Formula & Space group & Theory & Magnetocrystalline anisotropy K [MJ/m³] & Magnetic anisotropy energy (MAE) [meV per magnetic atom] \\
\hline
Ti₂MnCo intermetallic & P4/mmm, tetragonal & r2SCAN + spin-orbit coupling & -0.082 & -0.027 \\
calcium iridium oxide (CaIr₂O₆) & P3̄1m, trigonal & r2SCAN + spin-orbit coupling & 0.070 & 0.025 \\